Calculated properties

- Al₂As₂GaP [P3m1, trigonal]: DFT (LDA) average volume per atom 22 Å³ per atom